Relaxed structures from a DFT study of Ag on Ge's site in Ge4Se3S (P-1)

They can include metastable forms and reference structures, such as a clean host or a free molecule. Learned potentials proposed many of the starting structures, and made any amorphous part.

A periodic cell (1 Ag, 31 Ge, 8 S and 24 Se atoms, charge +1), relaxed in HSE06:
64
Lattice="-11.7588 0.0165 -0.0215 3.5389 -2.9523 -10.8487 -3.7098 -11.5476 0.0072" pbc="T T T"
Ge -11.746 -13.44 -9.723
Ge -9.382 -10.564 -9.56
Ge -7.116 -7.634 -9.646
Ge -5.793 -13.402 -9.532
Ge -1.295 -7.822 -9.458
Ge -4.461 -4.771 -9.494
Ge -3.499 -10.39 -9.421
Se -8.286 -13.769 -9.273
Se -0.042 -11.02 -9.281
Se -9.648 -8.002 -9.251
Se -3.842 -7.876 -9.331
Se -6.993 -5.12 -9.296
Ge 1.42 -4.902 -9.346
Se -5.941 -10.889 -9.153
Se -2.47 -13.858 -9.129
Se -1.074 -5.314 -9.004
Se -7.481 -2.229 -7.215
S -8.909 -10.932 -7.15
Se -6.771 -7.932 -7.089
S -4.098 -5.065 -7.094
S -2.969 -10.34 -7.025
Se -1.376 -8.748 -6.955
S -9.706 -5.217 -7.028
Se -1.683 -2.225 -7.014
Ge -8.732 -13.317 -6.798
Ge -4.093 -7.468 -6.767
Ge -7.349 -4.739 -6.781
Ge -6.596 -10.472 -6.694
Ge -9.411 -7.577 -6.717
Ge 0.793 -1.891 -6.681
Ge -1.748 -4.747 -6.597
Ag -12.132 -11.281 -6.5
Ge -11.255 -3.924 -4.225
Ge -12.605 -12.612 -4.073
Ge -10.243 -9.709 -4.096
Ge -4.38 -9.687 -4.101
Ge -7.883 -6.915 -4.115
Ge -2.091 -6.918 -4.103
Ge -5.439 -3.948 -4.114
Ge -3.088 -1.137 -4.147
Se -4.269 -12.24 -3.892
Se -11.312 -6.462 -3.95
Se -10.106 -12.265 -3.766
S -7.867 -9.313 -3.785
Se -5.402 -6.496 -3.778
S -3.044 -3.554 -3.81
S -8.889 -3.465 -3.845
S -2.019 -9.29 -3.682
Se -11.833 -3.561 -1.767
Se -8.4 -6.396 -1.695
Se -9.418 -0.631 -1.66
Se -4.897 -9.38 -1.611
Se -10.772 -9.307 -1.637
Se -2.485 -6.421 -1.625
Se -5.933 -3.574 -1.628
Se -3.496 -0.677 -1.63
Ge -8.47 -3.856 -1.464
Ge -2.598 -3.888 -1.454
Ge -7.412 -9.698 -1.409
Ge -13.286 -9.643 -1.369
Ge -10.903 -6.773 -1.429
Ge -0.167 -1.049 -1.399
Ge -5.98 -1.057 -1.293
Ge -4.951 -6.867 -1.233

The host's own cell (Ge4Se3S), relaxed in DD-RSH-CAM with the lattice held:
{"group": "P-1", "cell": {"a": 5.879, "b": 5.879, "c": 11.485, "alpha": 102.22, "beta": 101.76, "gamma": 100.71}, "sites": [["Ge", "2i", 0.1284, 0.7587, 0.6194], ["Ge", "2i", 0.247, 0.124, 0.1234], ["Ge", "2i", 0.2542, 0.3652, 0.869], ["Ge", "2i", 0.387, 0.7564, 0.3808], ["S", "2i", 0.2104, 0.1914, 0.6509], ["Se", "2i", 0.1955, 0.6996, 0.151], ["Se", "2i", 0.3008, 0.7951, 0.8487], ["Se", "2i", 0.3008, 0.2998, 0.3542]]}

A periodic cell (1 Ag, 31 Ge, 8 S and 24 Se atoms, charge -1), relaxed in DD-RSH-CAM:
64
Lattice="-11.7588 0.0165 -0.0215 3.5389 -2.9523 -10.8487 -3.7098 -11.5476 0.0072" pbc="T T T"
Ge -11.763 -13.416 -9.646
Ge -5.902 -13.437 -9.528
Ge -9.292 -10.568 -9.527
Ge -6.951 -7.657 -9.509
Se -0.01 -10.948 -9.42
Ge -1.01 -7.662 -9.392
Ge -4.512 -4.824 -9.427
Ge 1.353 -4.747 -9.431
Se -6.003 -10.9 -9.251
Ge -3.458 -10.641 -9.29
Se -8.394 -13.833 -9.235
Se -2.514 -13.766 -9.224
Se -3.52 -8.074 -9.188
Se -9.443 -8.02 -9.232
Se -7.026 -5.13 -9.201
Se -1.165 -5.114 -9.233
S -8.9 -10.922 -7.133
S -4.06 -5.195 -7.063
S -9.933 -5.08 -7.085
Se -7.642 -2.133 -7.116
Se -6.505 -8.011 -7.011
Se -1.818 -2.255 -7.03
S -3.269 -10.973 -6.943
Ag -0.79 -10.469 -6.912
Se -0.599 -7.838 -6.902
Ge -6.506 -10.567 -6.751
Ge -8.849 -13.301 -6.743
Ge -3.03 -13.304 -6.696
Ge -3.989 -7.602 -6.721
Ge -9.889 -7.492 -6.718
Ge -1.681 -4.791 -6.737
Ge -7.581 -4.659 -6.721
Ge -4.339 -9.772 -4.186
Ge -1.973 -6.971 -4.218
Ge -11.317 -3.948 -4.156
Ge -3.123 -1.178 -4.163
Ge -10.221 -9.67 -4.115
Ge -7.869 -6.909 -4.147
Ge -5.426 -3.986 -4.136
Ge -9.028 -1.125 -4.149
Se -4.315 -12.314 -3.819
Se -10.201 -12.242 -3.84
S -1.962 -9.37 -3.789
S -7.847 -9.316 -3.784
Se -11.218 -6.489 -3.839
Se -5.358 -6.509 -3.796
S -3.055 -3.574 -3.776
S -8.937 -3.523 -3.822
Se -4.857 -9.41 -1.677
Se -2.412 -6.478 -1.685
Se -5.971 -3.569 -1.653
Se -9.448 -0.664 -1.651
Se -3.567 -0.68 -1.656
Se -10.771 -9.344 -1.633
Se -8.329 -6.426 -1.64
Se -11.831 -3.592 -1.647
Ge -13.301 -9.666 -1.436
Ge -7.38 -9.697 -1.41
Ge -2.588 -3.963 -1.401
Ge -8.483 -3.898 -1.439
Ge -10.828 -6.806 -1.317
Ge -0.182 -1.077 -1.305
Ge -6.065 -1.046 -1.347
Ge -4.881 -6.892 -1.248

A periodic cell (1 Ag, 31 Ge, 8 S and 24 Se atoms, charge -2, net moment 1 μB), relaxed in DD-RSH-CAM with forces of up to 0.10 eV/Å left:
64
Lattice="-11.7588 0.0165 -0.0215 3.5389 -2.9523 -10.8487 -3.7098 -11.5476 0.0072" pbc="T T T"
Ge -11.772 -13.301 -9.594
Ge -5.876 -13.451 -9.537
Ge -9.399 -10.578 -9.474
Ge -6.944 -7.688 -9.529
Ge -0.997 -7.691 -9.438
Ge -4.483 -4.839 -9.439
Ge 1.391 -4.738 -9.438
Se -5.989 -10.923 -9.28
Ge -3.417 -10.634 -9.336
Se -1.126 -5.111 -9.265
Se -8.375 -13.852 -9.247
Se -2.504 -13.759 -9.214
Se -3.515 -8.069 -9.218
Se -9.442 -8.023 -9.212
Se -6.994 -5.157 -9.223
Se -0.081 -10.888 -9.114
S -8.838 -10.955 -7.095
S -4.014 -5.214 -7.079
S -9.912 -5.092 -7.089
Se -7.6 -2.206 -7.053
S -3.222 -10.923 -7.007
Se -6.48 -8.037 -7.036
Se -0.63 -7.824 -6.965
Se -1.776 -2.252 -7.041
Ge -6.434 -10.601 -6.772
Ge -1.625 -4.813 -6.757
Ge -8.794 -13.34 -6.74
Ge -3.001 -13.24 -6.711
Ge -3.957 -7.624 -6.74
Ge -9.928 -7.494 -6.718
Ge -7.542 -4.721 -6.719
Ag -12.585 -10.327 -5.961
Ge -12.535 -12.615 -4.383
Ge -10.293 -9.895 -4.288
Ge -7.861 -6.993 -4.161
Ge -11.241 -3.979 -4.175
Ge -4.507 -9.67 -4.075
Ge -2.081 -6.847 -4.1
Ge -5.409 -3.991 -4.125
Ge -3.113 -1.147 -4.14
S -8.883 -3.672 -3.861
Se -10.073 -12.368 -3.829
Se -4.321 -12.235 -3.825
S -7.763 -9.377 -3.831
Se -11.28 -6.514 -3.844
Se -5.349 -6.521 -3.773
S -3.04 -3.555 -3.761
S -2.135 -9.218 -3.697
Se -10.792 -9.417 -1.764
Se -9.412 -0.636 -1.829
Se -11.804 -3.573 -1.671
Se -4.898 -9.373 -1.564
Se -8.323 -6.53 -1.647
Se -2.446 -6.409 -1.59
Se -5.954 -3.633 -1.643
Se -3.544 -0.676 -1.629
Ge -7.447 -9.666 -1.465
Ge -8.496 -3.981 -1.518
Ge -13.29 -9.696 -1.382
Ge -10.822 -6.902 -1.351
Ge -2.573 -3.877 -1.388
Ge -0.106 -1.058 -1.351
Ge -6.029 -1.101 -1.299
Ge -4.935 -6.842 -1.217

A periodic cell (1 Ag, 31 Ge, 8 S and 24 Se atoms, charge -3), relaxed in DD-RSH-CAM:
64
Lattice="-11.7588 0.0165 -0.0215 3.5389 -2.9523 -10.8487 -3.7098 -11.5476 0.0072" pbc="T T T"
Ge -11.79 -13.269 -9.641
Ge -5.898 -13.444 -9.541
Ge -9.403 -10.565 -9.464
Ge -6.956 -7.671 -9.528
Ge -1.006 -7.655 -9.443
Ge -4.5 -4.824 -9.433
Ge 1.388 -4.715 -9.432
Se -6.019 -10.921 -9.269
Ge -3.445 -10.611 -9.349
Se -1.132 -5.08 -9.258
Se -8.396 -13.84 -9.226
Se -2.511 -13.741 -9.204
Se -9.446 -8.015 -9.189
Se -3.522 -8.045 -9.209
Se -7.003 -5.144 -9.185
Se -0.091 -10.862 -9.129
S -8.855 -10.948 -7.059
S -4.012 -5.206 -7.072
S -9.93 -5.07 -7.071
S -3.265 -10.884 -7.022
Se -6.476 -8.03 -7.03
Se -0.647 -7.79 -6.974
Se -7.611 -2.183 -7.037
Se -1.788 -2.234 -7.043
Ge -6.435 -10.588 -6.751
Ge -8.795 -13.338 -6.703
Ge -3.025 -13.2 -6.697
Ge -3.953 -7.616 -6.721
Ge -9.939 -7.474 -6.682
Ge -1.625 -4.802 -6.743
Ge -7.566 -4.702 -6.658
Ag -0.836 -10.329 -6.027
Ge -12.431 -12.551 -4.65
Ge -10.382 -10.049 -4.555
Ge -11.156 -4.046 -4.176
Ge -6.86 -12.647 -4.092
Ge -7.809 -7.078 -4.088
Ge -5.418 -3.992 -4.097
Ge -4.591 -9.605 -4.006
Ge -2.099 -6.843 -4.043
Se -10.036 -12.431 -3.901
S -8.829 -3.924 -3.86
Se -4.374 -12.183 -3.819
S -7.535 -9.418 -3.776
Se -11.294 -6.562 -3.843
S -3.053 -3.525 -3.758
S -2.175 -9.177 -3.655
Se -5.312 -6.511 -3.731
Se -10.798 -9.492 -1.885
Se -9.419 -0.605 -1.91
Se -11.786 -3.555 -1.685
Se -8.284 -6.644 -1.579
Ge -8.512 -4.08 -1.556
Se -5.974 -3.631 -1.631
Se -3.579 -0.689 -1.596
Se -4.856 -9.353 -1.473
Se -2.42 -6.364 -1.544
Ge -13.269 -9.701 -1.391
Ge -7.425 -9.654 -1.448
Ge -10.795 -7.022 -1.37
Ge -2.553 -3.831 -1.398
Ge -0.067 -1.038 -1.373
Ge -6.086 -1.079 -1.349
Ge -4.898 -6.822 -1.163

A periodic cell (1 Ag, 31 Ge, 8 S and 24 Se atoms, charge +1), relaxed in DD-RSH-CAM:
64
Lattice="-11.7588 0.0165 -0.0215 3.5389 -2.9523 -10.8487 -3.7098 -11.5476 0.0072" pbc="T T T"
Ge -11.752 -13.439 -9.736
Ge -7.12 -7.637 -9.657
Ge -9.381 -10.563 -9.567
Ge -5.791 -13.402 -9.542
Ge -1.296 -7.815 -9.477
Ge -4.46 -4.774 -9.498
Ge -3.496 -10.389 -9.426
Se -8.286 -13.768 -9.274
Se -0.046 -11.014 -9.296
Se -9.655 -8.001 -9.251
Se -3.848 -7.872 -9.339
Se -6.995 -5.123 -9.3
Ge 1.422 -4.904 -9.349
Se -5.94 -10.887 -9.152
Se -2.474 -13.857 -9.124
Se -1.076 -5.308 -9.004
Se -7.48 -2.235 -7.221
S -8.908 -10.933 -7.148
Se -6.771 -7.93 -7.087
S -4.102 -5.062 -7.089
S -2.967 -10.327 -7.027
Se -1.38 -8.734 -6.967
S -9.709 -5.218 -7.024
Se -1.688 -2.223 -7.012
Ge -8.731 -13.319 -6.789
Ge -4.09 -7.468 -6.759
Ge -7.35 -4.743 -6.775
Ge -6.594 -10.472 -6.683
Ge -9.417 -7.578 -6.702
Ge 0.789 -1.884 -6.664
Ge -1.753 -4.744 -6.586
Ag -12.108 -11.265 -6.492
Ge -11.25 -3.927 -4.238
Ge -3.087 -1.138 -4.16
Ge -12.612 -12.622 -4.064
Ge -10.242 -9.707 -4.099
Ge -4.381 -9.686 -4.112
Ge -7.882 -6.92 -4.123
Ge -2.093 -6.92 -4.116
Ge -5.44 -3.948 -4.125
Se -11.312 -6.466 -3.955
Se -4.265 -12.242 -3.893
Se -10.105 -12.269 -3.765
S -7.866 -9.316 -3.788
Se -5.4 -6.499 -3.775
S -3.044 -3.555 -3.816
S -8.885 -3.473 -3.84
S -2.019 -9.292 -3.688
Se -11.831 -3.563 -1.77
Se -8.398 -6.402 -1.695
Se -4.895 -9.384 -1.611
Se -10.77 -9.308 -1.631
Se -2.483 -6.419 -1.628
Se -5.93 -3.576 -1.629
Se -3.49 -0.678 -1.63
Se -9.415 -0.635 -1.646
Ge -8.47 -3.86 -1.453
Ge -2.599 -3.884 -1.451
Ge -7.414 -9.697 -1.402
Ge -13.289 -9.64 -1.365
Ge -10.904 -6.771 -1.42
Ge -0.168 -1.049 -1.385
Ge -5.976 -1.057 -1.283
Ge -4.949 -6.869 -1.214
